DFT results

SnMg4C2Sb (space group P-6m2) by HSE06 -> mean density of states in a window of roughly ±0.2 eV centred on E_F 0.473 states/eV per atom
Pd (palladium), +3.6% strain along the [110] axis, no transverse cell relaxation by rSCAN -> mean density of states in a window of roughly ±0.2 eV centred on E_F 2.199 states/eV per atom, average Fermi velocity 2.865 10⁵ m/s, Drude plasma energy ħω_p averaged over directions 7.128 eV, directionally averaged resistivity–mean free path product 4.501 10⁻¹⁶ Ω m², E_strained − E_unstrained 13.67 meV atom⁻¹, axial stress under uniaxial loading (tensile positive) 7.628 GPa [measured: unstrained Pd (Fm-3m): plasma energy 6.5 eV (crystalline, Drude range up to 0.16 eV, damping 0.16 eV, optical)]